Compound & System & Functional & Remark & Result \\
\hline
monoclinic HfO$_2$ & Zr$_\text{Hf}$-Ta$_\text{Hf}$ associate, charge 0, spin 1/2, about C1 symmetry, nucleus: Ta with 7 O at 2.01 to 2.23 Å, part of the defect and with the most spin & DD-PBE0 on HSE06 geometries & - & net unpaired spin inside the atomic Voronoi polyhedron 0.673 electrons \\
amorphous In-Ga-Zn oxide (In:Ga:Zn = 2:3:1) & O atom (bonded to 1 In and 2 Ga; 3.93 Å from the defect) at an O vacancy holding two H (charge 0; as two H on metals; the missing O was bonded to 1 In and 2 Ga; nearest metals Ga at 2.0 Å, In at 2.1 Å, Ga at 2.5 Å, In at 3.0 Å and Ga at 3.4 Å) & LAK on r2SCAN geometries & such values missed their lab check; a learned potential made the glass & electric quadrupole coupling constant C_Q of the O-17 nucleus 4.95 MHz \\
amorphous ternary oxide containing gallium and zinc in a mole ratio of 1 to 5 & O atom (bonded to 1 Ga and 2 Zn; 3.03 Å from the defect) at interstitial H (charge +1; as a hydroxyl; nearest metals Zn at 2.4 Å, Zn at 2.4 Å, Zn at 2.5 Å, Zn at 2.5 Å and Zn at 2.7 Å) & DFT (r2SCAN) & not checked against measurements; a learned potential made the glass; without the cell's charged background, about 0.2 eV higher per unit of positive charge; with the core hole its sign may differ & initial-state O 1s core-level binding energy shift relative to the O average in the defect-free film 0.07 eV; initial-state chemical shift of the O 1s XPS binding energy from the same atom's defect-free value 0.14 eV \\
intermediate no. 3 in the hydrolytic cleavage of the Si-O linkage of Si(OH)$_2$F-OSiH$_3$, a SiO$_2$ cluster model, in water & 4 further explicit waters, in pure water, associative path; at this point: adduct & B3LYP-D4/C-PCM & - & Si–O distance to the leaving group 1.884 Å \\